Calculated properties

With a mean-field microkinetic model on r2SCAN+rVV10//rev-vdW-DF2 (worse than guessing on published processes), we obtain for the thermal W ALD recipe on W(110) with WCl₆ dosed first and AlH₃(N(CH₃)₃) second (doses: 10 Pa for 2 s then 100 Pa for 10 s, with 5 s purges) (remark: this model missed its lab check; some by-products' volatility is assumed; saturation is unsure, as dense layers rebuild the surface; the cycles deposit an excess of the co-reactant's metal, with solid Al4C3 favoured; the co-reactant alone keeps depositing its own metal; the outcome rests on a by-product's vapour pressure, which is very unsure; the cycles swing, perhaps falsely, and their mean is taken) a net GPC (W, 300 °C) of 0.031 atoms/nm².